HSE06 without spin-orbit coupling, averaged at 300 K, over all directions run on IrSSi (P2_1/c), carriers: holes finished: mean hole mass in HSE06 without spin-orbit coupling = 0.41 mₑ
HSE06 without spin-orbit coupling, averaged at 300 K, over all directions run on Be3N4W (P-43m), carriers: holes finished: mean hole mass in HSE06 without spin-orbit coupling = 0.90 mₑ